First-principles data

formula, symmetry, case, measured, method, remark, result
Cu2IrMg4, -, "slab cut parallel to the (0001) plane, roughly 14 angstroms thick, using the ordered phase's crystallographic axes, outermost magnesium atoms replaced by cadmium", -, DFT-r2SCAN, -, calculated band gap Eg 0.00 eV
monoclinic SnAuSbTe3, P2_1/m, "(010) surface, 6.4 Å thin film", -, mTASK, -, ionization energy 4.58 eV
rhombohedral Hf3N, R-3c, "zirconium incorporated on the hafnium sublattice (ZrHf), sublattice concentration 1/24", -, optB88-vdW, doubtful: it includes the strain energy of another functional's geometry, substitution energy 0.09 eV
monoclinic AgCaGe2, P2_1/m, "(010) surface, 4.2 Å thin film", -, DFT-PBEsol, -, surface energy 0.90 J m-2
monoclinic Al5Ag3, Cm, "(010) surface, 7.3 Å thin film", -, DFT (LDA), -, density of states N(E) averaged over approximately EF ± 0.2 eV 0.393 states/eV per atom
orthorhombic AlAu2Ca, Pnma, -, -, PET-OMat-S (machine-learned potential), -, average volume per atom 20.8 A^3/atom
monoclinic AuCsSe3, C2/c, "(100) surface, 9.1 Å thin film", -, DFT-r2SCAN, -, calculated smallest valence-to-conduction band gap at the same k-point 1.450 eV
monoclinic ScAs3S6, P2_1/m, "oxygen incorporated on the sulfur sublattice (OS) (site 2 of 6), sublattice concentration 1/24", -, BEEF-vdW, doubtful: it includes the strain energy of another functional's geometry, substitution energy -1.19 eV
chalcopyrite copper gallium ditelluride, I-42d, "(110) surface, 4.2 Å thin film", "bulk CuGaTe2 (chalcopyrite, I-42d): band gap 1.24 eV", DFT-r2SCAN, -, calculated smallest valence-to-conduction band gap at the same k-point 1.592 eV
zinc blende mercury(II) selenide, F-43m, "chromium incorporated on the mercury sublattice (CrHg), sublattice concentration 1/16", -, DFT (LDA), -, calculated gap between the highest occupied and lowest unoccupied levels 0.000 eV
tetragonal CuIr, P4/nmm, -, -, PET-OMat-S (machine-learned potential), -, E_f 0.06 eV per atom
monoclinic Hf6N5, C2/m, "(110) surface, 4.6 Å thin film", -, DFT-PBEsol, -, density of states N(E) averaged over approximately EF ± 0.2 eV 0.619 states/eV per atom
orthorhombic Al2Ag3Sr, Cmcm, "neutral interstitial nitrogen (N_{i}), simulation box of 24 atoms", -, DFT-r2SCAN, -, maximum host-atom displacement Δr_max 0.348 Å
monoclinic NiIn7Se8, Cm, middle pair, -, MACE-MPA-0 (machine-learned potential), doubtful: it includes the strain energy of another functional's geometry, binding energy Eb of the defect pair (negative for attraction) -0.496 eV
wurtz-stannite Cu2MgSiS4, -, "palladium incorporated on the copper sublattice (PdCu), sublattice concentration 1/8", -, TM, -, cell spin magnetic moment 1 μB; maximum spin magnetic moment on a single atom 0.443 μB
rhombohedral NiCo2Fe2, R3m, "(11-20) surface, 6.2 Å thin film", -, DFT-HSE06, -, work function Φ 3.90 eV
orthorhombic ZnSnMg2O4, Pmm2, "gold incorporated on the zinc sublattice (AuZn), sublattice concentration 1/4", -, r²SCAN+D3(BJ)-ATM, -, substitution energy 1.64 eV
tetragonal CuCo2Ti3, P4/mmm, -, -, DFT-PBEsol, -, density of states N(E) averaged over approximately EF ± 0.2 eV 1.182 states/eV per atom; maximum spin magnetic moment on a single atom 0.000 μB
ScAgTe2, P-421m, "(100) surface, 13.4 Å film", -, PET-OMat-S (machine-learned potential), -, surface energy 0.33 J m-2
tetragonal Sn2Pd4La, P4_2/mnm, "(001) surface, 10.6 Å thin film", -, DFT-r2SCAN, -, average nearest-neighbour interatomic distance 2.733 Å; vertical distance between the film's topmost and bottommost nuclei 8.800 Å; min. internuclear distance 2.603 Å
monoclinic NiMnPd6S8, P2/m, -, -, DFT-r2SCAN, -, E_f -0.53 eV per atom
cubic Cu3Pt, Pm-3m, "(311) surface, 5.5 Å thin film", -, PET-MAD-S 1.6 (machine-learned potential), -, surface energy 2.00 J m-2
monoclinic Rb2SiS3, C2/m, "tin incorporated on the silicon sublattice (SnSi), sublattice concentration 1/6", -, PBE0, -, calculated maximum gap around the Fermi energy 4.395 eV; calculated gap between the highest occupied and lowest unoccupied levels 4.395 eV
monoclinic Ga4In2TeS3Se2, Cm, -, -, r²SCAN+D3(BJ), -, hole effective mass mh* harmonically averaged over directions 0.837 m0; ΔH_mix relative to InGa2Te2Se (Cm) and InGa2S2Se (Cm) 11.75 meV atom⁻¹